Simulation summary

At the r²SCAN+rVV10 level, a freestanding (101)-oriented tetragonal HfO₂ (P42/nmc) thin film with a thickness of 5 cation layers (indexing cell 3.6 Å × 3.6 Å × 5.2 Å, HCl uptake of 3 per 45 Å² per side) (remark: not checked against measurements; it may have no barrier to the lower form; some molecules are loosely bound and turn easily; sensitive to the arrangement of H; only metastable; the k-mesh can miss a band edge) shows an EA (bulk band edge, mean of both faces) of 3.34 eV.